Au₂PdSn in R3m by DFT-LDA → theoretical band gap 0.00 eV